First-principles data

With MACE-MPA-0 (machine-learned potential), we obtain for a neutral Al vacancy (3-fold site) in Al2CS (R3m) (28-atom cell, from the pure elements) a formation energy of 4.83 eV.
With MACE-MPA-0 (machine-learned potential), we obtain for the V$_\text{Ga}$[0] defect (next to 1 As and 3 Sb) in Ga$_{3}$AsSb$_{2}$ (Cm) (30-atom supercell, referenced to the pure elements) a formation energy of 1.37 eV.
Calculations on a neutral Hf vacancy in Hf2CO (R-3m) (28-atom cell, from the pure elements) with MACE-MPA-0 (machine-learned potential) yield a formation energy of 2.48 eV.
Calculations on the Pb$_\text{S}$[0] defect (next to 3 Pb) in Pb$_{6}$Zn$_{2}$S$_{3}$Se$_{5}$ (Pm) (32-atom supercell, referenced to the pure elements) with PBEsol yield a formation energy of 3.12 eV.
Calculations on a neutral Te-on-In antisite in In2GaTe3 (Immm) (30-atom cell, from the pure elements) with LDA (remark: doubtful: it includes the strain energy of another functional's geometry) yield a formation energy of 0.85 eV.
Calculations on a neutral P interstitial in wurtzite BP (P63mc) (36-atom cell, B-rich) with PBEsol (remark: doubtful: it includes the strain energy of another functional's geometry) yield a formation energy of 7.71 eV.
Calculations on the V$_\text{Ge}$[0] defect (site 2 of 3) in Ge$_{3}$Si$_{3}$N$_{8}$ (Pm) (42-atom supercell, referenced to the pure elements) with PBE yield a formation energy of 8.65 eV.
Calculations on the V$_\text{P}$[0] defect (next to 3 Al and 1 Ga) in GaAlP$_{2}$ (R3m) (28-atom supercell, referenced to the pure elements) with PBE yield a formation energy of 4.09 eV.
Calculations on a neutral Cd vacancy in fluorite CdF2 (Fm-3m) (24-atom cell, F-rich) with PBE yield a formation energy of 1.41 eV.
Calculations on a neutral O interstitial in SnO (Pmn21) (under +2.4% of biaxial strain in the (010) plane, 32-atom cell, Sn-rich) with rVV10 yield a formation energy of 1.71 eV.
With PBE, we obtain for the H$_\text{i}$[0] defect in Cs$_{2}$AgInBr$_{6}$ (I4/mmm) (30-atom supercell, referenced to the pure elements) a formation energy of 0.89 eV.
Calculations on the V$_\text{P}$[0] defect (site 1 of 3) in In$_{3}$P$_{2}$As (C222) (24-atom supercell, referenced to the pure elements) with MACE-MPA-0 (machine-learned potential) yield a formation energy of 1.89 eV.
With MACE-MPA-0 (machine-learned potential), we obtain for a neutral Ge-on-Si antisite (site 1 of 2) in Si3GeO8 (C2) (24-atom cell, from the pure elements) a formation energy of 3.60 eV.
Calculations on the C$_\text{i}$[0] defect in fcc Au (27-atom supercell, referenced to the pure elements) with PBE (remark: doubtful) yield a formation energy of 4.14 eV.
Calculations on the Ta$_\text{Ge}$[0] defect in TaTi$_{3}$Si$_{3}$Ge (Pmm2) (32-atom supercell, referenced to the pure elements) with r2SCAN yield a formation energy of 0.73 eV.
Calculations on a neutral In interstitial in Cu2InGaTe4 (I-4) (32-atom cell, from the pure elements) with r2SCAN yield a formation energy of 2.24 eV.